Q: What does r2SCAN with HSE06 band edges give for a lanthanum dopant on a barium site (La_{Ba}) in AlSr2BaO4F (space group I4/mcm, no. 140) (at the defect's most favorable μ limit) (remark: further charges may be stable)?
A: The formation energy at the VBM for charge state +1 is -3.31 eV.

Task: estimate the r2SCAN result for HgCu2GeSe2S2 (space group C2, no. 5).
Answer: rms vibrational amplitude of Ge in the a direction at 298 K 0.091 Å, rms displacement u_rms of Ge along [010] at T = 298 K 0.093 Å, root-mean-square displacement of germanium along the c axis at 298 K 0.093 Å, rms vibrational amplitude of Se in the a direction at 298 K 0.107 Å, rms displacement u_rms of Se along [010] at T = 298 K 0.103 Å and root-mean-square displacement of selenium along the c axis at 298 K 0.101 Å

Q: What does HSE06 with spin–orbit coupling give for naldrettite (Pd2Sb)?
A: The Seebeck coefficient S_c of the undoped material at 900 K is -7 μV/K.

Task: estimate the r2SCAN result for IrYSi (space group P4/nmm, no. 129).
Answer: EFG V_zz (Ir) -4.05 ×10²¹ V/m², iridium electric field gradient (EFG) asymmetry parameter 0.00, absolute value of eQV_zz/h at the iridium nucleus 79.8 MHz and frequency of the uppermost Ir NQR line 39.9 MHz

Task: estimate the r2SCAN+U shifted to the HSE06 gap result for Mn2P5O16 (space group P2/c).
Answer: long-wavelength index of refraction 3.23 and electronic part of the relative permittivity (ε_el) 14.1

Q: What does r2SCAN with spin–orbit coupling give for PtRh2Mn3 (space group P-3m1, no. 164)?
A: The orbital moment μ_L of Pt for spins parallel to the c axis is 0.086 μB and the μ_orb of Pt (spins ∥ a) is 0.080 μB.

Task: estimate the r2SCAN result for the 197Au Mössbauer spectrum of HfTi2AuC (space group P4/mmm).
Answer: Mössbauer quadrupole splitting of gold 0.25 mm/s, EFG V_zz (Au) 2.33 ×10²¹ V/m² and gold electric field gradient (EFG) asymmetry parameter 0.00

Q: What does r2SCAN give for a film of Zn on GaSb (001)?
A: The interfacial energy is 0.51 J/m².